First-principles data

[r2SCAN+rVV10] NbAs (103)/Mg (10-10) interface: work of separation W_sep = 1.57 J m-2, shortest interatomic distance across the interface = 2.49 angstrom, contact potential difference Φ(film) − Φ(substrate) = 1.26 eV
[r2SCAN+rVV10] orthorhombic SrZrO3 (010)/Ga2AsP (100) [zincblende (110)] interface: work of separation W_sep = 1.02 J m-2, shortest interatomic distance across the interface = 1.92 angstrom, interface dipole potential step ΔV = -1.43 eV
[r2SCAN+rVV10] Bi2O2S (021)/GeSe (100) interface: work of separation W_sep = 0.511 J m-2, shortest interatomic distance across the interface = 1.94 angstrom, interface dipole potential step ΔV = -0.918 eV
[r2SCAN+rVV10] Fm-3m Al(100) on Fm-3m CsF(100) (remark: this method failed a lab check: work of separation): work of separation W_sep = 0.431 J m-2
[r2SCAN+rVV10] Pm-3m SrHg(100) on P213 CoSi(100): work of separation W_sep = 1.89 J m-2, shortest interatomic distance across the interface = 2.87 angstrom, contact potential difference Φ(film) − Φ(substrate) = -1.63 eV
[r2SCAN+rVV10] Na (100)/TiIr3 (100) interface, coincidence cell 4: work of separation W_sep = 1.72 J m-2, shortest interatomic distance across the interface = 2.81 angstrom, contact potential difference Φ(film) − Φ(substrate) = -2.50 eV
[r2SCAN+rVV10] CrO2 (100)/CaS (100) interface (remark: this method failed a lab check: work of separation): work of separation W_sep = 0.663 J m-2
[r2SCAN+rVV10] F-43m AlAs(110) on P-3m1 MgO2H2(0001): work of separation W_sep = 0.209 J m-2, shortest interatomic distance across the interface = 2.72 angstrom, interface dipole potential step ΔV = 0.181 eV
[r2SCAN+rVV10] Im-3m Na(100) on Fd-3m Ti2C(100): work of separation W_sep = 0.904 J m-2, shortest interatomic distance across the interface = 2.45 angstrom, contact potential difference Φ(film) − Φ(substrate) = -1.13 eV
[r2SCAN+rVV10] InGaO3 (10-12)/MgSe2 (100) interface: work of separation W_sep = 1.11 J m-2, shortest interatomic distance across the interface = 1.92 angstrom, interface dipole potential step ΔV = 0.524 eV
[r2SCAN+rVV10] F-43m ZnTe(100) on Pm-3m SrTiO3(100): work of separation W_sep = 0.747 J m-2, shortest interatomic distance across the interface = 1.92 angstrom, interface dipole potential step ΔV = 2.66 eV
[r2SCAN+rVV10] P4/mmm NbRu(101) on Fm-3m TiC(100): work of separation W_sep = 3.85 J m-2, shortest interatomic distance across the interface = 2.14 angstrom, contact potential difference Φ(film) − Φ(substrate) = -0.0754 eV
[r2SCAN+rVV10] Ir (001) bonded to TiN (001): work of separation W_sep = 3.49 J m-2, work of adhesion (limited to the metal's work of cohesion) = 3.49 J m-2, wetting angle = 90.9 degrees, interfacial separation = 2.12 angstrom
[r2SCAN+rVV10] TaN (11-20) (P-6m2)/Y4C5 (110) interface: work of separation W_sep = 2.44 J m-2, shortest interatomic distance across the interface = 2.07 angstrom, contact potential difference Φ(film) − Φ(substrate) = 1.04 eV
[r2SCAN+rVV10] BaAg2 (011)/Al (111) interface: work of separation W_sep = 1.35 J m-2, shortest interatomic distance across the interface = 2.60 angstrom, contact potential difference Φ(film) − Φ(substrate) = -1.75 eV
[r2SCAN+rVV10] TaNi2 (001)/Mg (10-10) interface: work of separation W_sep = 3.18 J m-2, shortest interatomic distance across the interface = 2.61 angstrom, contact potential difference Φ(film) − Φ(substrate) = 1.64 eV
[r2SCAN+rVV10] Ta2Ni (101)/VP (10-10) interface: work of separation W_sep = 4.19 J m-2, shortest interatomic distance across the interface = 2.10 angstrom, contact potential difference Φ(film) − Φ(substrate) = -0.472 eV
[r2SCAN+rVV10] Si2CN4 (100)/TiCoSb (110) interface: work of separation W_sep = 1.59 J m-2, shortest interatomic distance across the interface = 1.97 angstrom, interface dipole potential step ΔV = 0.841 eV
[r2SCAN+rVV10] Nd2O3 (01-11)/PtF4 (110) interface: work of separation W_sep = 1.78 J m-2, shortest interatomic distance across the interface = 1.95 angstrom, interface dipole potential step ΔV = -2.05 eV
[r2SCAN+rVV10] BeSe (110)/CaWO4 (001) interface, coincidence cell 2: work of separation W_sep = 0.472 J m-2, shortest interatomic distance across the interface = 1.58 angstrom, interface dipole potential step ΔV = 1.37 eV
[r2SCAN+rVV10] SrSe (100)/YInO3 (10-10) interface: work of separation W_sep = 1.57 J m-2, shortest interatomic distance across the interface = 2.44 angstrom, interface dipole potential step ΔV = 0.128 eV
[r2SCAN+rVV10] Al (110)/Li3Sb (110) interface (remark: this method failed a lab check: work of separation): work of separation W_sep = 0.920 J m-2
[r2SCAN+rVV10] Ar (111)/CaGa4O7 (100) interface: work of separation W_sep = 0.185 J m-2, shortest interatomic distance across the interface = 3.15 angstrom, interface dipole potential step ΔV = -0.311 eV
[r2SCAN+rVV10] Fm-3m NdSb(100) on P-4m2 AlInAs2(100) [zincblende (110)] (remark: this method failed a lab check: work of separation): work of separation W_sep = 0.610 J m-2
[r2SCAN+rVV10] Re(0001) on Si-ended La2SiO5(010) (X1 oxyorthosilicate structure) (remark: this method failed a lab check: a work of adhesion's change between two substrates): work of separation W_sep = 1.11 J m-2, work of adhesion (limited to the metal's work of cohesion) = 1.11 J m-2, wetting angle = 131 degrees
[r2SCAN+rVV10] WP2 (010)/Ti4O5 (101) interface: work of separation W_sep = 3.24 J m-2, shortest interatomic distance across the interface = 2.31 angstrom, contact potential difference Φ(film) − Φ(substrate) = 1.65 eV
[r2SCAN+rVV10] Fddd TiGe2(001) on Fm-3m NdSe(100): work of separation W_sep = 1.71 J m-2, shortest interatomic distance across the interface = 2.83 angstrom, contact potential difference Φ(film) − Φ(substrate) = 1.77 eV
[r2SCAN+rVV10] CrB (010)/Cu (100) interface, coincidence cell 3: work of separation W_sep = 3.57 J m-2, shortest interatomic distance across the interface = 1.97 angstrom, contact potential difference Φ(film) − Φ(substrate) = 0.408 eV
[r2SCAN+rVV10] Cu6Sn5 (100)/Ni2Si (001) interface: work of separation W_sep = 2.73 J m-2, shortest interatomic distance across the interface = 2.37 angstrom, contact potential difference Φ(film) − Φ(substrate) = -0.0942 eV
[r2SCAN+rVV10] ScPd3 (111)/Pd (111) interface: work of separation W_sep = 3.99 J m-2, shortest interatomic distance across the interface = 2.75 angstrom, contact potential difference Φ(film) − Φ(substrate) = -0.790 eV
[r2SCAN+rVV10] Zr3O (0001)/WS2 (0001) interface (remark: this method failed a lab check: work of separation): work of separation W_sep = 2.39 J m-2
[r2SCAN+rVV10] TiSi (210)/BaAg2 (011) interface, coincidence cell 3: work of separation W_sep = 1.37 J m-2, shortest interatomic distance across the interface = 2.51 angstrom, contact potential difference Φ(film) − Φ(substrate) = 2.21 eV